First-principles data

Crystal & Method & Remark & E$_a$ relative to separately adsorbed reactants [eV] \\
\hline
reaction NiCp2* + H* → Ni(Cp)* + CpH* on Al-terminated Ni2Al3(10-11) & optB88-vdW//rev-vdW-DF2 & the same calculation in rev-vdW-DF2 missed its lab check; the path may rise further; only an estimate, as no saddle converged & 1.91 \\